Task: estimate the r2SCAN+SOC result for N₂Sc₄Se₃ in C2/m.
Answer: m_h* (harmonic average over directions) 0.503 m0

Task: estimate the DFT-HSE06 result for the neutral V_Ti defect in ordered Hf₀.₅Ti₀.₅CuGe₂ in P4mm (32-atom cell).
Answer: DOS near E_F (about ±0.4 eV) 0.328 states/eV per atom

Task: estimate the rev-vdW-DF2 result for intermetallic BaPdAg₂ in R3̄m.
Answer: theoretical band-gap energy 0.00 eV

Q: What does DD-r2SCANH give for the Re_Nb defect (6-fold site) in barium niobium oxide Ba₅Nb₄O₁₅ in P3̄m1 (1 in 4) (remark: doubtful: a hybrid seldom loses a moment, so this one has probably kept a false state from its start)?
A: The theoretical max. energy gap near E_F is 2.959 eV, the theoretical electronic gap between occupied and empty levels is 0.000 eV, the total spin magnetic moment of the cell is 0.000 Bohr magnetons and the largest local spin magnetic moment μ_spin is 0.000 Bohr magnetons.
When undoped Ba5Nb4O15 (layered perovskite, P-3m1) is measured, the band gap is 3.85 eV.

Task: estimate the DFT-PBEsol result for the N_O defect in bismuth gallium oxide BiGaO₃ in R3̄ (1 in 24) (remark: doubtful: it relaxed to a cell whose proportions differ from the given one's by over 8%).
Answer: ΔE_sub 4.70 eV

Q: What does DFT-r2SCAN give for the (100) surface of Zr2TaSi2 in P4/mbm (6.8 Å film)?
A: The surface energy per unit area is 2.69 J/m^2.

Q: What does r2SCAN+SOC give for the Cd_Mg defect (next to 7 Ag, 4 Mg and 3 Pd) in intermetallic Mg₄Pd₂Ag₃ in P3̄m1 (1 in 16)?
A: The DOS near E_F (about ±0.4 eV) is 0.331 states/eV per atom.

Q: What does PET-OMat-S (machine-learned potential) give for the neutral V_Ru defect in intermetallic NbRu₂Fe in P4/mmm (32-atom cell, from the pure elements)?
A: The defect formation enthalpy ΔH_f is 1.61 eV.

Q: What does DFT-r2SCAN give for the (10-11) surface of SrMg2As2 in P-3m1 (16.9 Å film)?
A: The surface energy per unit area is 0.56 J/m^2.

Task: estimate the DFT-PBEsol result for the titanium vanadium germanide Ti₂VGe₂ in P4/mbm.
Answer: DOS near E_F (about ±0.2 eV) 0.573 states/eV per atom, shear modulus (VRH average) 96.67 GPa, isotropic Young's modulus in the Voigt–Reuss–Hill (VRH) scheme 240.5 GPa, C11 276.8 GPa, C12 118.0 GPa and C13 105.0 GPa

Task: estimate the r2SCAN+SOC result for intermetallic Sc₃RuAl₂ in P4/mmm.
Answer: DOS near E_F (about ±0.4 eV) 0.358 states/eV per atom

Q: What does DFT-HSE06 give for intermetallic CaLaZnIn(110) in F4̄3m (8.0 Å film)?
A: The theoretical band-gap energy is 0.00 eV.